First-principles data

| compound | functional | remark | result |
|---|---|---|---|
| IrF₆ + CH₃ → IrF₅ + CH₃F (abstraction, gas phase) | CCSD(T)//ωB97X-D3(BJ) | the same calculation in ωB97M-V missed its lab check on transition metals' reaction enthalpies; a ground state's spin is unsure; strong spin-orbit coupling is left out | reaction enthalpy at 298 K -141.7 kJ/mol |
| gas-phase dissociative ionization e⁻ + WCp → W⁺ + Cp + 2 e⁻ | r2SCAN-D4//ωB97X-D3(BJ) | not checked against measurements; a ground state's spin is unsure; a structure keeps a stray imaginary mode | thermochemical threshold energy at 0 K 11.10 eV |